DFT results

We ran r2SCAN ΔSCF on r2SCAN+rVV10 geometries on a surface Al atom (bonded to 3 O, and to N of the adsorbate; 0.3 Å above the adsorbate-free surface's top heavy atom) beside reacted SiH3(NEt2) (split into C4H12NSi (on Al and O) and H (on Al)) on pristine α-Al2O3(0001) (coverage 0.73 per nm²) (remark: its lab check passed, but had no case like this; its calibration, in a metal, may not carry over; other products may be lower) and found that its Al 2p3/2 core-level binding energy (CLBE, from the surface's pre-adsorption vacuum level, aligned to one measured peak) is 78.14 eV. We ran PBEsol ΔSCF on r2SCAN+rVV10 geometries on a surface Al atom (bonded to 6 Ru and 4 Al, and to As of the adsorbate; level with the adsorbate-free surface's top heavy atom) beside reacted AsH3 (split into AsH (on Al and Ru) and 2 × H (on Ru)) on bare RuAl (110) substrate (coverage 1.00 per nm²) (remark: its lab check passed, but had no case like this; its calibration, in a metal, may not carry over; other products may be lower) and found that its Al 2p3/2 core-level binding energy relative to EF (calibrated against one experimental peak) is 72.09 eV. When a surface Al atom (bonded to 6 Ni and 2 Al, and to O of the adsorbate; 0.2 Å above the adsorbate-free surface's top heavy atom) beside intact adsorbed EtCOOH on bare NiAl (110) substrate (coverage 1.08 per nm²) is calculated with r2SCAN ΔSCF on r2SCAN+rVV10 geometries (remark: its lab check passed, but had no case like this; its calibration, in a metal, may not carry over), the Al 2p3/2 core-level binding energy relative to EF (calibrated against one experimental peak) is 72.92 eV.